First-principles data

crystal; symmetry; system; method; remark; result; observed
CdThBr6; C2/m; -; r2SCAN+D3(BJ); -; "crystallographic density D_x 5.069 g/cm3; avg. NN distance r_NN 2.778 angstrom; a 6.934 angstrom; length of lattice vector b 11.87 angstrom; unit-cell parameter c 6.935 angstrom; β (conventional cell) 108.9 deg"; -
Rb2CaSnO4; No. 10; -; DFT-r2SCAN; -; "crystallographic density D_x 5.120 g/cm3; avg. NN distance r_NN 2.324 angstrom; a 5.899 angstrom; length of lattice vector b 3.369 angstrom; unit-cell parameter c 6.723 angstrom; β (conventional cell) 107.1 deg"; -
Ba2AlTaO6; Fm-3m; -; DFT-r2SCAN; -; "crystallographic density D_x 7.580 g/cm3; avg. NN distance r_NN 2.149 angstrom; a 7.974 angstrom; average Ba-site bond length (12 nearest neighbors) 2.819 angstrom"; -
Na3LiB2F10; No. 12; -; DFT-r2SCAN; -; "crystallographic density D_x 2.414 g/cm3; avg. NN distance r_NN 1.625 angstrom; a 13.21 angstrom; length of lattice vector b 5.768 angstrom; unit-cell parameter c 5.602 angstrom; β (conventional cell) 112.0 deg"; -
Sc2TiN3; No. 71; -; DFT-r2SCAN; -; "crystallographic density D_x 4.683 g/cm3; avg. NN distance r_NN 2.171 angstrom; a 3.100 angstrom; length of lattice vector b 4.403 angstrom; unit-cell parameter c 9.342 angstrom; average Ti-site bond length (6 nearest neighbors) 2.163 angstrom"; -
LaIrAl; No. 189; -; DFT-r2SCAN; -; "crystallographic density D_x 9.457 g/cm3; avg. NN distance r_NN 2.818 angstrom; a 7.128 angstrom; unit-cell parameter c 4.287 angstrom; avg. 1NN shell distance (Ir site) 2.893 angstrom"; -
Nb2SO3; No. 6; -; r2SCAN+D3(BJ); -; "crystallographic density D_x 4.955 g/cm3; avg. NN distance r_NN 2.108 angstrom; a 5.297 angstrom; length of lattice vector b 3.050 angstrom; unit-cell parameter c 5.802 angstrom; β (conventional cell) 108.1 deg"; -
CsKPdICl3; No. 6; -; DFT-HSE06; -; "crystallographic density D_x 3.274 g/cm3; avg. NN distance r_NN 2.675 angstrom; a 7.320 angstrom; length of lattice vector b 4.505 angstrom; unit-cell parameter c 7.930 angstrom; β (conventional cell) 97.13 deg"; -
Au2CuSbSe4; No. 121; -; DFT-r2SCAN; -; "crystallographic density D_x 7.295 g/cm3; avg. NN distance r_NN 2.476 angstrom; a 5.821 angstrom; unit-cell parameter c 12.03 angstrom; mean Au–neighbor distance (4 nearest neighbors) 2.577 angstrom"; -
Mg6CdO7; Immm; -; DFT-r2SCAN; -; "crystallographic density D_x 4.437 g/cm3; avg. NN distance r_NN 2.092 angstrom; a 3.012 angstrom; length of lattice vector b 4.310 angstrom; unit-cell parameter c 21.34 angstrom; average Cd-site bond length (6 nearest neighbors) 2.263 angstrom"; -
MnGaSn; No. 107; -; DFT-PBEsol; not the ground state; "crystallographic density D_x 8.450 g/cm3; avg. NN distance r_NN 2.609 angstrom; a 3.285 angstrom; unit-cell parameter c 8.865 angstrom; average Ga-site bond length (14 nearest neighbors) 2.933 angstrom"; -
NaAg3Cl3Br; No. 123; -; DFT-r2SCAN; -; "crystallographic density D_x 4.968 g/cm3; avg. NN distance r_NN 2.797 angstrom; a 5.595 angstrom; unit-cell parameter c 5.690 angstrom; mean Na–neighbor distance (6 nearest neighbors) 2.813 angstrom; mean Ag–neighbor distance (6 nearest neighbors) 2.813 angstrom"; -
Ag3Pt5; No. 38; -; DFT-r2SCAN; -; "crystallographic density D_x 16.90 g/cm3; avg. NN distance r_NN 2.737 angstrom; a 4.691 angstrom; length of lattice vector b 5.546 angstrom; unit-cell parameter c 9.814 angstrom; average Pt-site bond length (12 nearest neighbors) 2.826 angstrom"; -
ZnCd3C4N8; R-3m; -; DFT-r2SCAN; -; "crystallographic density D_x 4.637 g/cm3; avg. NN distance r_NN 1.498 angstrom; a 6.961 angstrom; unit-cell parameter c 14.41 angstrom; mean Cd–neighbor distance (6 nearest neighbors) 2.366 angstrom; mean Zn–neighbor distance (6 nearest neighbors) 2.221 angstrom"; -
Rb2NaCe3S6; No. 12; -; DFT-PBEsol; -; "crystallographic density D_x 4.096 g/cm3; avg. NN distance r_NN 2.910 angstrom; a 7.189 angstrom; length of lattice vector b 12.45 angstrom; unit-cell parameter c 7.692 angstrom; β (conventional cell) 108.2 deg"; -
Ca2PdCu; Fm-3m; -; DFT-r2SCAN; -; "crystallographic density D_x 4.767 g/cm3; avg. NN distance r_NN 3.047 angstrom; a 7.037 angstrom; average Cu-site bond length (8 nearest neighbors) 3.047 angstrom"; -
Po3TeSe8; No. 10; -; r2SCAN+D3(BJ); -; "crystallographic density D_x 6.610 g/cm3; avg. NN distance r_NN 2.855 angstrom; a 6.965 angstrom; length of lattice vector b 4.024 angstrom; unit-cell parameter c 12.63 angstrom; β (conventional cell) 100.5 deg"; -
Zn3PBrI2; Pm; -; DFT-r2SCAN; -; "crystallographic density D_x 4.619 g/cm3; avg. NN distance r_NN 2.446 angstrom; a 6.759 angstrom; length of lattice vector b 4.090 angstrom; unit-cell parameter c 7.293 angstrom; β (conventional cell) 90.75 deg"; -
FeV; Pm-3m; -1% biaxial strain in the (001) plane; DFT-r2SCAN; doubtful; "crystallographic density D_x 7.090 g/cm3; avg. NN distance r_NN 2.533 angstrom; shortest bond length from V to its first coordination sphere 2.533 angstrom; maximum first-shell bond length around vanadium 2.533 angstrom; strain component in the direction normal to (001) 0.498 %"; -
Cd2Pb3S3Se2; No. 44; -; DFT-r2SCAN; -; "crystallographic density D_x 5.582 g/cm3; avg. NN distance r_NN 2.703 angstrom; a 4.346 angstrom; length of lattice vector b 4.595 angstrom; unit-cell parameter c 32.79 angstrom; average Pb-site bond length (4 nearest neighbors) 2.879 angstrom"; -
defect stannite ZnGa2Se4; -; -; DFT-PBEsol; -; "crystallographic density D_x 5.301 g/cm3; avg. NN distance r_NN 2.431 angstrom; a 5.422 angstrom; unit-cell parameter c 11.10 angstrom; average Ga-site bond length (4 nearest neighbors) 2.429 angstrom"; ZnGa2Se4 (defect chalcopyrite, I-4): density 5.21 g/cm³ (structure assignment uncertain)
AgAl2O3Br; No. 8; -; DFT-r2SCAN; -; "crystallographic density D_x 4.555 g/cm3; avg. NN distance r_NN 1.922 angstrom; a 10.67 angstrom; length of lattice vector b 3.143 angstrom; unit-cell parameter c 6.365 angstrom; β (conventional cell) 98.44 deg"; -
In3GaAl2As6; No. 115; -; DFT-r2SCAN; -; "crystallographic density D_x 4.980 g/cm3; avg. NN distance r_NN 2.515 angstrom; a 4.159 angstrom; unit-cell parameter c 17.69 angstrom; average As-site bond length (4 nearest neighbors) 2.551 angstrom"; -
elpasolite Cs2KInF6; Fm-3m; -; DFT-HSE06; -; "crystallographic density D_x 4.334 g/cm3; avg. NN distance r_NN 2.384 angstrom; a 9.352 angstrom; average K-site bond length (6 nearest neighbors) 2.588 angstrom"; -